According to harmonic transition-state theory on optB88-vdW//rev-vdW-DF2, the reaction N2H4* → NH2NH* + H* on Ru(0001) precovered with 0.6 cymene per nm² (1.59 nm² cell, cymene: p-cymene) (remark: the same calculation in rev-vdW-DF2 missed its lab check on clean surfaces' barriers; any barrier to entering the layer is left out) has a decadic logarithm of the reactive sticking coefficient at 300 °C in the absence of blocking by the layer of 0.0.